Simulation summary

crystal, symmetry, method, remark, result
PbTiO2, P2/c, r2SCAN+U+rVV10, -, max. atomic moment 0.15 μB; magnetization 0.01 T; absolute DOS spin polarization at EF 5 %; energy change from FM to the most stable non-FM ordering 6 meV per magnetic atom
BaY3InSi2, P21/c, r2SCAN, -, max. atomic moment 0.11 μB; magnetization 0.04 T; absolute DOS spin polarization at EF 30 %; energy change from FM to the most stable non-FM ordering 9 meV per magnetic atom
VCo3Be2, P-3m1, r2SCAN, -, max. atomic moment 0.68 μB; magnetization 0.00 T; absolute DOS spin polarization at EF 0.00 %; energy change from FM to the most stable non-FM ordering -6 meV per magnetic atom
BaHf5Sn3, P4/mmm, r2SCAN, the magnetic order is undecided, max. atomic moment 0.06 μB; magnetization 0.03 T; absolute DOS spin polarization at EF 23 %; energy change from FM to the most stable non-FM ordering 3 meV per magnetic atom
CrRhPt2, P4/mmm, r2SCAN, the magnetic order is undecided, max. atomic moment 2.90 μB; magnetization 0.48 T; absolute DOS spin polarization at EF 39 %
NaCoTaO4, Pbcn, r2SCAN+U, -, max. atomic moment 2.58 μB; magnetization 0.00 T; energy change from FM to the most stable non-FM ordering -3 meV per magnetic atom
Mn6Co3Sn7, R-3m, r2SCAN, -, max. atomic moment 3.60 μB; magnetization 0.00 T; absolute DOS spin polarization at EF 2 %; energy change from FM to the most stable non-FM ordering -47 meV per magnetic atom
SrScCoRuAg, I4/mmm, r2SCAN, -, max. atomic moment 1.81 μB; absolute DOS spin polarization at EF 0.00 %